Formula & Space group & Theory & Modulus of elasticity in shear [GPa] & Young modulus [GPa] \\
\hline
Bi2O2(C4O4) & C2/m & r2SCAN+rVV10 & 20 & 52 \\